HSE06+rVV10 on r2SCAN+rVV10 geometries predicts that a single Ir atom on free-standing graphene with a four-atom hole made by removing one C and the three atoms bonded to it, whose 6 rim atoms each carry one H (remark: the same calculation in r2SCAN+rVV10 missed its lab check; a lower state that displaces an atom of the sheet isn't counted) has a maximum binding energy over all sites, relative to the free atom (positive = bound) of 2.98 eV and an energy at the most stable site relative to an adatom on the pristine sheet of -1.81 eV.
r2SCAN+rVV10 predicts that one Rh atom adsorbed on 6% biaxially tensile-strained free-standing monolayer h-BN with a single B vacancy (remark: this method missed its lab check) has a maximum binding energy over all sites, relative to the free atom (positive = bound) of 8.49 eV, an energy of the transition state for crossing the sheet, with the free atom as zero of -7.38 eV, a ΔE at the most stable site vs. bulk Rh of -2.70 eV, an energy at the through-sheet saddle point with respect to bulk rhodium of -1.59 eV, an energy at the most stable site relative to an adatom on the pristine sheet of -7.00 eV and an energy difference between the penetration transition state and an adatom on the pristine sheet, positive if the transition state is higher of -5.89 eV.
HSE06+rVV10 on r2SCAN+rVV10 geometries gives Ru adatom on freestanding pristine 1H-WSe₂ monolayer, biaxially stretched by 4% (remark: the same calculation in r2SCAN+rVV10 missed its lab check) a maximum binding energy over all sites, relative to the free atom (positive = bound) of 2.73 eV and an energy of the transition state for crossing the sheet, with the free atom as zero of -1.71 eV.
RPBE on r2SCAN+rVV10 geometries predicts that Re adatom on a free-standing 1T-PtSe₂ monolayer containing a single top-layer Se vacancy (remark: the same calculation in r2SCAN+rVV10 missed its lab check; a second code binds it more weakly; a lower state that displaces an atom of the sheet isn't counted) has a maximum binding energy over all sites, relative to the free atom (positive = bound) of 4.04 eV.